Computed values

tellurium at the Σ5 (310)[001] symmetric tilt grain boundary in fcc silver, solute at its minimum-energy site, area per solute 1.07 nm² | DFT-r2SCAN | solute-to-nearest-Ag distance for the Te solute: 3.00 Å | Bader charge on the Te solute atom: -0.23 e | Voronoi volume VV of solute Te: 22.8 Å3